KRhHF₆ (P1); r²SCAN shifted to the HSE06 gap; long-wavelength index of refraction: 1.61; electronic contribution to the dielectric constant: 2.59; real part of the complex refractive index at 589 nm: 1.68; long-wavelength refractive-index anisotropy: 0.138; double refraction for 589 nm light: 0.179; direct optical absorption onset E_onset at 1 μm⁻¹: 2.39 eV
Sr₂TaO₃N (Immm); r²SCAN shifted to the HSE06 gap; long-wavelength index of refraction: 2.22; electronic contribution to the dielectric constant: 4.92; real part of the complex refractive index at 589 nm: 2.33; long-wavelength refractive-index anisotropy: 0.345; double refraction for 589 nm light: 0.576; direct optical absorption onset E_onset at 1 μm⁻¹: 1.87 eV